Compound, System, Theory, Remark, Minimum log10 ratio of the uptake rate on Ru(0001) to that on SiO₂ at 150 °C, Upper limit of log10 of the uptake rate on Ru(0001) over that on SiO₂ at 150 °C
bare Ru(0001) as against amorphous SiO₂ with 4.1 × 10¹⁴ OH/cm², "initial uptake of bis(acetylacetonato)dicarbonylruthenium with no inhibitor, p_precursor = 10 Pa", transition-state theory on optB88-vdW//r²SCAN+rVV10 (no better than guessing on published processes), "r2SCAN+rVV10 missed its lab check on sticking probabilities; first steps on ideal surfaces, not a film's selectivity; one patch of a glass that a learned potential made; the limits are for a further step that takes 1 s or no time; the slab has a lower form; this approach missed its lab check on selectivity; uptake on Ru(0001) may be too high; uptake on SiO2 is rough", 0.0, 7.6